monoclinic Ga₂O₃, complex formed by Be replacing Ga and Al replacing Ga (Be_Ga–Al_Ga), charge -1, on the Ga site with 6 O at 1.94 to 2.07 Å and the Ga site with 4 O at 1.84 to 1.87 Å, atom: O with 1 Be at 1.84 Å, 2 Ga at 1.98 to 2.07 Å and 1 Al at 1.99 Å, 1.8 Å from the defect
functional: r2SCAN ΔSCF
remark: such values missed their lab check
O 1s XPS chemical shift vs. the equivalent site in the defect-free crystal: -1.00 eV
O 1s core-level shift with respect to the site-averaged pristine bulk value: -0.90 eV
initial-state O 1s binding-energy shift with respect to the corresponding site in the pristine crystal: -1.16 eV
final-state term of the O 1s CLS (referenced to the equivalent site in the defect-free bulk): 0.16 eV

indium gallium oxide (amorphous, 2 In per 1 Ga), O atom (neighbours Ga at 1.95 Å (which has 4 O), In at 2.23 Å (6 O), In at 2.24 Å (5 O), In at 2.35 Å (6 O); 2.42 Å from the defect) at an O vacancy (charge 0; the missing O was bonded to 2 In and 1 Ga; nearest metals In at 1.9 Å, In at 2.1 Å, Ga at 2.2 Å, In at 3.6 Å and In at 3.6 Å)
functional: HSE06 ΔSCF on r2SCAN geometries
remark: not checked against measurements; a learned potential made the glass; it may ionize in a larger cell
O 1s chemical shift in binding energy, referenced to the average of all O sites in the defect-free film: 0.08 eV

amorphous oxide with a metal composition of In:Ga:Zn = 2:1:3, O atom (neighbours Ga at 1.82 Å (which has 4 O), Zn at 1.99 Å (4 O), Zn at 2.04 Å (5 O), Zn at 2.23 Å (5 O)), defect-free, quenched sample 5
functional: r2SCAN ΔSCF
remark: not checked against measurements; a learned potential made the glass
O 1s chemical shift in binding energy, referenced to the average of all O sites in the defect-free film: 0.29 eV

indium gallium oxide (amorphous, 1 In per 5 Ga), O atom (of a hydroxyl; neighbours Ga at 1.86 Å (which has 4 O), In at 2.11 Å (6 O); H at 1.001 Å; 1.0 Å from the defect) at interstitial H (charge -1; as a hydroxyl; nearest metals Ga at 2.2 Å, Ga at 2.3 Å, In at 2.7 Å, Ga at 3.3 Å and Ga at 3.6 Å)
functional: r2SCAN ΔSCF
remark: a learned potential made the glass; the structure isn't a minimum in HSE06; it may ionize in a larger cell; metals trap two of the electrons, and in HSE06 such forms are almost never as stable as charge +1; without the cell's charged background, about 0.2 eV higher per unit of positive charge
O 1s chemical shift in binding energy, referenced to the average of all O sites in the defect-free film: 0.47 eV

amorphous SiO₂ with a monoclinic HfO₂(001) overlayer, O atom (bonded to 2 Si at 1.61 to 1.67 Å with an angle of 131°; 3.4 Å from the defect's centre; 2.7 Å into the amorphous SiO2 from the interface) at an O vacancy with added 2 F (charge 0; 0.1 Å into the amorphous SiO2 from the interface) in a stack
functional: HSE06 ΔSCF
remark: atoms' shifts narrowly missed their lab check; one small model of the interface; atoms move off their sites
O 1s CLS vs. the same atom with the defect absent: -0.03 eV

Al₂O₃/4H-SiC(0001), O atom (bonded to 2 Al at 1.74 to 1.79 Å with an angle of 116°; 3.2 Å from the defect's centre; 3.1 Å into the amorphous Al2O3 from the interface at the Si face (0001) of 4H-SiC) at an O vacancy (charge 0; 2.9 Å into the amorphous Al2O3 from the interface at the Si face (0001) of 4H-SiC) in a stack
functional: r2SCAN ΔSCF on HSE06 geometries
remark: atoms' shifts narrowly missed their lab check; one small model of the interface
EB − ⟨EB⟩ for O 1s (average taken inside the amorphous Al₂O₃ without the defect): -1.42 eV

amorphous ZrO2 on amorphous Al2O3, O atom (bonded to 1 Al at 1.82 Å and 2 Zr at 2.09 to 2.11 Å; 2.4 Å from the defect's centre; at the interface) at an O vacancy (charge +1; spin moment 1 μB; 1.8 Å into the amorphous ZrO2 from the interface) in a stack
functional: HSE06 ΔSCF
remark: atoms' shifts narrowly missed their lab check; one small model of the interface; the mean of any spin-split line
EB − ⟨EB⟩ for O 1s (average taken inside the amorphous ZrO₂ without the defect): 0.76 eV

A-La₂O₃, complex formed by F replacing O and Al replacing La (F_O–Al_La), charge +1, on the O site with 6 La at 2.73 Å, atom: O with 1 Al at 1.80 Å and 3 La at 2.53 to 2.69 Å, 1.8 Å from the defect
functional: r2SCAN ΔSCF
remark: such values missed their lab check
O 1s XPS chemical shift vs. the equivalent site in the defect-free crystal: 0.51 eV
O 1s core-level shift with respect to the site-averaged pristine bulk value: 0.64 eV
initial-state O 1s binding-energy shift with respect to the corresponding site in the pristine crystal: 0.20 eV
final-state term of the O 1s CLS (referenced to the equivalent site in the defect-free bulk): 0.31 eV

amorphous In-Ga oxide (In:Ga = 1:1), O atom (of a hydroxyl; neighbours Ga at 1.94 Å (which has 4 O), In at 2.28 Å (6 O), In at 2.40 Å (4 O); H at 1.004 Å; 1.0 Å from the defect) at interstitial H (charge -1; as a hydroxyl; nearest metals Ga at 2.3 Å, Ga at 2.6 Å, In at 2.6 Å, Ga at 2.6 Å and In at 2.7 Å)
functional: r2SCAN ΔSCF
remark: a learned potential made the glass; metals trap two of the electrons, and in HSE06 such forms are almost never as stable as charge +1; includes a lasting rearrangement of the glass; without the cell's charged background, about 0.2 eV higher per unit of positive charge
O 1s chemical shift in binding energy, referenced to the average of all O sites in the defect-free film: 1.49 eV

hydroxylated anatase TiO₂(001) at a terminal OH coverage of 4.7 nm⁻², O atom (bonded to H and C; accepting an H bond from O, donating 2 H bonds to O) of intact adsorbed acetylacetone (enol), coverage 0.78 per nm²
functional: r2SCAN ΔSCF on r2SCAN+rVV10 geometries
remark: not checked against measurements; the real surface's full reconstruction is left out
ΔEB O 1s vs. gas-phase Hacac O bonded to H and C: 0.35 eV
initial-state part of the O 1s shift (relative to O bonded to H and C in gaseous Hacac): 1.63 eV
final-state (screening) part of the O 1s shift (relative to O bonded to H and C in gaseous Hacac): -1.28 eV

indium gallium oxide (amorphous, 3 In per 1 Ga), O atom (of a hydroxyl; neighbours Ga at 2.08 Å (which has 6 O), In at 2.14 Å (5 O), Ga at 2.16 Å (5 O); H at 0.992 Å; 0.99 Å from the defect) at interstitial H (charge +1; as a hydroxyl; nearest metals In at 2.6 Å, Ga at 2.6 Å, Ga at 2.7 Å, In at 2.9 Å and In at 2.9 Å)
functional: r2SCAN ΔSCF
remark: a learned potential made the glass; without the cell's charged background, about 0.2 eV higher per unit of positive charge
O 1s chemical shift in binding energy, referenced to the average of all O sites in the defect-free film: 1.69 eV

indium zinc oxide (amorphous, 1 In per 5 Zn), O atom (neighbours Zn at 1.96 Å (which has 4 O), Zn at 1.97 Å (4 O), Zn at 2.02 Å (5 O), In at 2.14 Å (6 O)), defect-free, quenched sample 5
functional: r2SCAN ΔSCF
remark: not checked against measurements; a learned potential made the glass
O 1s chemical shift in binding energy, referenced to the average of all O sites in the defect-free film: -0.13 eV

Al₂O₃ on In₀.₅Ga₀.₅As(001) with cation termination, O atom (bonded to 3 Al at 1.70 to 1.93 Å; 5.0 Å from the defect's centre; 5.2 Å into the amorphous Al2O3 from the interface) at an O vacancy (charge 0; 0.8 Å into the amorphous Al2O3 from the interface) in a stack
functional: r2SCAN ΔSCF on HSE06 geometries
remark: atoms' shifts narrowly missed their lab check; one small model of the interface; the alloy is an ordered stand-in; atoms move off their sites
O 1s CLS vs. the same atom with the defect absent: -0.08 eV

(101)-oriented α-cristobalite SiO₂ with 4.9 × 10¹⁴ surface Cl atoms/cm², O atom (in O3; bonded to O, and to Si of the surface) of reacted O3 (turned into ClO3 (with Cl from the slab, on Si)), coverage 0.61 per nm²
functional: PBEsol ΔSCF on r2SCAN+rVV10 geometries
remark: not checked against measurements; other products may be lower; less sure, as electrons probably drifted into a level that the hole pulls down
O 1s binding energy shift relative to O bonded to O in gas-phase O₃: -3.48 eV

gallium zinc oxide (amorphous, 5 Ga per 1 Zn), O atom (neighbours Ga at 1.89 Å (which has 4 O), Ga at 1.91 Å (5 O), Ga at 2.05 Å (5 O); 2.55 Å from the defect) at an O vacancy (charge +2; the missing O was bonded to 3 Ga and 1 Zn; nearest metals Ga at 1.9 Å, Ga at 2.3 Å, Zn at 2.5 Å, Ga at 2.8 Å and Ga at 3.0 Å)
functional: HSE06 ΔSCF on r2SCAN geometries
remark: not checked against measurements; a learned potential made the glass; includes a lasting rearrangement of the glass; without the cell's charged background, about 0.2 eV higher per unit of positive charge
O 1s chemical shift in binding energy, referenced to the average of all O sites in the defect-free film: 0.57 eV

β-Si3N4(0001) with 6.0 NH2 and 6.0 NH per nm², O atom (in C5CrO5; bonded to C; 2.4 Å above the adsorbate-free surface's top heavy atom; one of 4 alike) of the adsorbed product of the step Cr(CO)6 → Cr(CO)5* + CO, coverage 0.67 per nm²
functional: HSE06 ΔSCF on r2SCAN+rVV10 geometries
remark: not checked against measurements; the product may have lower forms; less sure, as electrons probably drifted into a level that the hole pulls down
O 1s core-electron binding energy shift (ΔCEBE) relative to O bound to C in an isolated Cr(CO)₆ molecule: -2.60 eV

amorphous oxide with a metal composition of In:Ga:Zn = 1:4:1, O atom (neighbours Ga at 1.88 Å (which has 4 O), Ga at 1.95 Å (5 O), Ga at 1.95 Å (4 O); 3.85 Å from the defect) at an O vacancy (charge 0; the missing O was bonded to 2 Ga and 1 Zn; nearest metals Ga at 1.5 Å, Ga at 1.6 Å, Zn at 2.7 Å, Ga at 3.0 Å and Ga at 3.5 Å)
functional: r2SCAN ΔSCF
remark: not checked against measurements; a learned potential made the glass
O 1s chemical shift in binding energy, referenced to the average of all O sites in the defect-free film: 0.83 eV

a-SiO₂/a-InGaZnO₄ stack, added O atom (bonded to 1 O at 1.46 Å and 1 In at 2.21 Å with an angle of 104°; 3.2 Å into the amorphous InGaZnO4 from the interface) at interstitial O (charge 0; 3.2 Å into the amorphous InGaZnO4 from the interface) in a stack
functional: PBEsol ΔSCF on HSE06 geometries
remark: atoms' shifts narrowly missed their lab check; one small model of the interface; includes a wider rearrangement of the stack
EB − ⟨EB⟩ for O 1s (average taken inside the amorphous InGaZnO₄ without the defect): 1.16 eV
initial-state term of the O 1s XPS chemical shift, measured from the mean peak position within the amorphous InGaZnO₄ layer of the model without the defect: 1.07 eV
final-state contribution to the O 1s core-level shift relative to the mean line inside defect-free amorphous InGaZnO₄: 0.09 eV

bare Mo(110) surface, O atom (bonded to N, and to Mo of the surface) of intact adsorbed Co(CO)3(NO), coverage 0.89 per nm²
functional: PBEsol ΔSCF on r2SCAN+rVV10 geometries
remark: not checked against measurements
O 1s binding energy shift relative to O bonded to N in gas-phase Co(CO)₃(NO) (work function of the adsorbate-free surface added): -4.89 eV

hydroxylated (0001) slab of wurtzite ZnO (bridging OH: 5.6 nm⁻²), O atom (in HO2; bonded to H and O, and to Zn of the surface; donating an H bond to O) of the adsorbed product of the step OH* + H2O2 → OOH* + H2O, coverage 0.92 per nm²
functional: r2SCAN ΔSCF on r2SCAN+rVV10 geometries
remark: not checked against measurements; the slab has an unscreened polarization field; the product may have lower forms; less sure, as electrons probably drifted into a level that the hole pulls down
O 1s XPS chemical shift vs. O bonded to both H and O in the free H₂O₂ molecule: -5.21 eV
O 1s CLS final-state component relative to gas-phase H₂O₂ O bound to H and O: -3.11 eV

amorphous oxide with a metal composition of In:Ga:Zn = 1:3:6, O atom (neighbours Zn at 1.89 Å (which has 3 O), Zn at 1.99 Å (5 O), Zn at 2.00 Å (4 O), In at 2.23 Å (5 O)), defect-free, quenched sample 5
functional: r2SCAN ΔSCF
remark: not checked against measurements; a learned potential made the glass
O 1s chemical shift in binding energy, referenced to the average of all O sites in the defect-free film: -0.01 eV

amorphous SiO₂ film with Mo(110) top and bottom electrodes and 1.8 × 10¹⁴ cm⁻² of extra oxygen, O atom (bonded to 1 Si at 1.61 Å and 1 Ti at 1.89 Å with an angle of 99°; bonded to the added Ti; 3.3 Å into the amorphous SiO2 from the electrode's outer plane) at Ti on Si's site (2.5 Å into the amorphous SiO2 from the electrode's outer plane) in a stack
functional: r2SCAN ΔSCF
remark: atoms' shifts narrowly missed their lab check; one small model of the interface; the stack has a lower, rebuilt form; includes a wider rearrangement of the stack; a final state screened by an electron from the metal, up to 1 eV under the poorly screened one
O 1s CLS vs. the same atom with the defect absent: -1.69 eV

gallium zinc oxide (amorphous, 1 Ga per 1 Zn), O atom (of a hydroxyl; neighbours Zn at 1.96 Å (which has 3 O), Zn at 2.13 Å (4 O), Zn at 2.25 Å (4 O); H at 0.984 Å; 0.98 Å from the defect) at an O vacancy holding two H (charge +2; as one H on metal and a hydroxyl; the missing O was bonded to 1 Ga and 2 Zn; nearest metals Ga at 1.7 Å, Zn at 2.1 Å, Zn at 2.1 Å, Zn at 2.9 Å and Zn at 3.8 Å)
functional: r2SCAN ΔSCF
remark: a learned potential made the glass; without the cell's charged background, about 0.2 eV higher per unit of positive charge
O 1s chemical shift in binding energy, referenced to the average of all O sites in the defect-free film: 1.67 eV

amorphous oxide with a metal composition of In:Ga:Zn = 1:2:1, O atom (neighbours Ga at 1.87 Å (which has 5 O), Ga at 1.88 Å (3 O), In at 2.08 Å (5 O); 2.57 Å from the defect) at an O vacancy (charge 0; the missing O was bonded to 1 In and 2 Ga; nearest metals Ga at 1.6 Å, Ga at 1.6 Å, In at 2.9 Å, Ga at 3.1 Å and Zn at 3.1 Å)
functional: HSE06 ΔSCF on r2SCAN geometries
remark: not checked against measurements; a learned potential made the glass
O 1s chemical shift in binding energy, referenced to the average of all O sites in the defect-free film: -0.08 eV

orthorhombic Hf0.5Zr0.5O2(100) on amorphous SiO2, O atom (bonded to 2 Zr at 2.01 to 2.25 Å and 1 Hf at 2.08 Å; 2.4 Å from the defect's centre; 3.1 Å into the orthorhombic Hf0.5Zr0.5O2 from the interface) at an O vacancy (charge +2; 4.5 Å into the orthorhombic Hf0.5Zr0.5O2 from the interface) in a stack
functional: HSE06 ΔSCF
remark: atoms' shifts narrowly missed their lab check; one small model of the interface; the alloy is an ordered stand-in; includes a wider rearrangement of the stack
O 1s core-level binding-energy shift relative to the mean line inside the defect-free orthorhombic Hf₀.₅Zr₀.₅O₂: 0.14 eV

hydroxylated α-Al₂O₃(0001) slab carrying 15.3 bridging OH groups per square nanometer of surface, O atom (in C4H10AlO4; bonded to C and Al; accepting an H bond from O) of the adsorbed product of the step O-AlMe(OiPr)* + O3 → O-Al(OiPr)(OOOMe)* (earlier: AlMe2(OiPr) monomer binds at O-H and loses Me as CH4), coverage 0.73 per nm²
functional: r2SCAN ΔSCF on r2SCAN+rVV10 geometries
remark: not checked against measurements; the product may have lower forms
chemical shift ΔEb of the O 1s photoelectron line, taking O attached to C and Al in gas-phase AlMe₂(OiPr) as zero: -2.07 eV
initial-state part of the O 1s shift (relative to O bonded to C and Al in gaseous AlMe2(OiPr)): -1.20 eV
final-state (screening) part of the O 1s shift (relative to O bonded to C and Al in gaseous AlMe2(OiPr)): -0.87 eV

amorphous oxide with a metal composition of In:Ga:Zn = 5:1:6, O atom (neighbours Zn at 1.91 Å (which has 5 O), Zn at 1.93 Å (5 O), Zn at 1.95 Å (5 O), Ga at 2.08 Å (5 O); 3.65 Å from the defect) at an O vacancy holding one H (charge +1; as H on metal; the missing O was bonded to 2 In and 2 Zn; nearest metals Zn at 2.0 Å, In at 2.1 Å, In at 2.1 Å, Ga at 3.7 Å and Ga at 3.7 Å)
functional: LAK ΔSCF on r2SCAN geometries
remark: not checked against measurements; a learned potential made the glass; includes a lasting rearrangement of the glass; without the cell's charged background, about 0.2 eV higher per unit of positive charge
O 1s chemical shift in binding energy, referenced to the average of all O sites in the defect-free film: -0.40 eV

rhombohedral LaAlO₃ in R3̄c, complex formed by Hf replacing Al and Ca replacing La (Hf_Al–Ca_La), charge 0, atom: O with 1 Al at 1.84 Å, 1 Hf at 2.00 Å, 1 Ca at 2.49 Å and 3 La at 2.75 to 3.07 Å, 2.0 Å from the defect
functional: r2SCAN ΔSCF
remark: such values missed their lab check
O 1s binding energy shift with respect to the pristine bulk: 0.21 eV
initial-state O 1s binding-energy shift with respect to the pristine crystal: 0.25 eV
final-state relaxation contribution to the O 1s BE shift from the perfect-lattice value: -0.04 eV

gallium zinc oxide (amorphous, 1 Ga per 2 Zn), O atom (neighbours Ga at 1.87 Å (which has 4 O), Zn at 1.97 Å (4 O), Zn at 2.03 Å (4 O), Zn at 2.43 Å (5 O); 2.29 Å from the defect) at an O vacancy (charge +2; the missing O was bonded to 1 Ga and 2 Zn; nearest metals Zn at 2.0 Å, Ga at 2.0 Å, Zn at 2.2 Å, Ga at 3.2 Å and Zn at 3.2 Å)
functional: HSE06 ΔSCF on r2SCAN geometries
remark: not checked against measurements; a learned potential made the glass; includes a lasting rearrangement of the glass; without the cell's charged background, about 0.2 eV higher per unit of positive charge
O 1s chemical shift in binding energy, referenced to the average of all O sites in the defect-free film: 0.14 eV

SiO₂ on Si₀.₇₅Ge₀.₂₅(001) pseudomorphic to Si, O atom (bonded to 2 Si at 1.65 Å with an angle of 125°; 2.5 Å from the defect's centre; 1.4 Å into the Si0.75Ge0.25 from the interface) at interstitial H (charge 0; spin moment 1 μB; 0.6 Å into the amorphous SiO2 from the interface) in a stack
functional: r2SCAN ΔSCF on HSE06 geometries
remark: atoms' shifts narrowly missed their lab check; one small model of the interface; the alloy is an ordered stand-in; the mean of any spin-split line; includes a wider rearrangement of the stack
O 1s CLS vs. the same atom with the defect absent: 0.30 eV

Al2O3 on GaN(0001), O atom (bonded to 1 H at 0.98 Å, 2 Al at 1.97 to 2.08 Å and 1 Ga at 1.98 Å; bonded to the added H; 0.8 Å into the amorphous Al2O3 from the interface at the Ga face (0001) of GaN) at an O vacancy with added 2 H (charge +2; 0.9 Å into the amorphous Al2O3 from the interface at the Ga face (0001) of GaN) in a stack
functional: r2SCAN ΔSCF on HSE06 geometries
remark: atoms' shifts narrowly missed their lab check; one small model of the interface; the glass has partly ordered
EB − ⟨EB⟩ for O 1s (average taken inside the amorphous Al₂O₃ without the defect): 2.42 eV

amorphous oxide with a metal composition of In:Ga:Zn = 4:1:1, O atom (neighbours In at 2.05 Å (which has 5 O), In at 2.10 Å (6 O), In at 2.11 Å (5 O); 2.69 Å from the defect) at interstitial H (charge -1; as H on metal; nearest metals In at 1.8 Å, In at 2.1 Å, Zn at 3.0 Å, In at 3.1 Å and In at 3.4 Å)
functional: LAK ΔSCF on r2SCAN geometries
remark: not checked against measurements; a learned potential made the glass; usually not the lowest form at this charge; without the cell's charged background, about 0.2 eV higher per unit of positive charge
O 1s chemical shift in binding energy, referenced to the average of all O sites in the defect-free film: -0.24 eV